First-principles data

At the DFT-PBEsol level, MgGePAs in I212121 shows a hole mass (harmonic mean over directions) of 0.209 m_e, a shear modulus (Hill average) of 27.52 GPa, a Young's modulus (Hill average) of 72.01 GPa, a highest zone-centre vibration of the computed cell of 362.6 cm⁻¹, a Poisson's ratio (Hill average) of 0.308 and a longitudinal speed of sound in a polycrystal of 5.232 km/s.
At the DFT-r2SCAN level, CsUO3Br in P21/m (remark: doubtful) shows a hole mass (harmonic mean over directions) of 5.121 m_e.